Simulation summary

At the r2SCAN+U level, BiCo2BP2O10 (space group P21/m) (at 300 K) shows a 50% thermal conductivity accumulation frequency at 100 nm grain size of 64 cm⁻¹ and a 90% thermal conductivity accumulation frequency at 100 nm grain size of 246 cm⁻¹.
At the r2SCAN+rVV10 level, ordered W0.5Mo0.5Te0.5Se0.5S (space group P3m1) (at 300 K) shows a 50% thermal conductivity accumulation frequency at 100 nm grain size of 99 cm⁻¹ and a 90% thermal conductivity accumulation frequency at 100 nm grain size of 153 cm⁻¹.
According to r2SCAN meta-GGA, Mg3MoN4 (space group Pmn21) (at 600 K) has a 50% thermal conductivity accumulation frequency at 100 nm grain size of 122 cm⁻¹ and a 90% thermal conductivity accumulation frequency at 100 nm grain size of 278 cm⁻¹.
According to r2SCAN meta-GGA, Ho2SiO4Se (space group Pbcm) (at 600 K) has a 50% thermal conductivity accumulation frequency at 100 nm grain size of 68 cm⁻¹ and a 90% thermal conductivity accumulation frequency at 100 nm grain size of 378 cm⁻¹.
At the r2SCAN meta-GGA level, orthorhombic Li3AlF6 (at 300 K) shows a 50% thermal conductivity accumulation frequency at 100 nm grain size of 72 cm⁻¹ and a 90% thermal conductivity accumulation frequency at 100 nm grain size of 224 cm⁻¹.
According to r2SCAN+rVV10, Sc4GeTe4 (space group C2/m) (at 300 K) has a 50% thermal conductivity accumulation frequency at 100 nm grain size of 60 cm⁻¹ and a 90% thermal conductivity accumulation frequency at 100 nm grain size of 128 cm⁻¹.
At the r2SCAN+rVV10 level, MgZnTe2 (space group Cm) (at 300 K) shows a 50% thermal conductivity accumulation frequency at 100 nm grain size of 48 cm⁻¹ and a 90% thermal conductivity accumulation frequency at 100 nm grain size of 87 cm⁻¹.
According to r2SCAN+U, CrSnO2 (space group P63/mmc) (at 300 K) has a 50% thermal conductivity accumulation frequency at 100 nm grain size of 179 cm⁻¹ and a 90% thermal conductivity accumulation frequency at 100 nm grain size of 305 cm⁻¹.
At the r2SCAN+rVV10 level, Te2O3F2 (space group P-1) (at 300 K) shows a 50% thermal conductivity accumulation frequency at 100 nm grain size of 51 cm⁻¹ and a 90% thermal conductivity accumulation frequency at 100 nm grain size of 297 cm⁻¹.
At the r2SCAN+U level, NiSn(PO4)2 (space group P21/m) (at 300 K) shows a 50% thermal conductivity accumulation frequency at 100 nm grain size of 79 cm⁻¹ and a 90% thermal conductivity accumulation frequency at 100 nm grain size of 170 cm⁻¹.
At the r2SCAN meta-GGA level, Y2Pd2O5 (space group P42/m) (at 600 K) shows a 50% thermal conductivity accumulation frequency at 100 nm grain size of 69 cm⁻¹ and a 90% thermal conductivity accumulation frequency at 100 nm grain size of 308 cm⁻¹.
According to r2SCAN+rVV10, CuAlBr4 (space group P-42c) (at 300 K) has a 50% thermal conductivity accumulation frequency at 100 nm grain size of 28 cm⁻¹ and a 90% thermal conductivity accumulation frequency at 100 nm grain size of 60 cm⁻¹.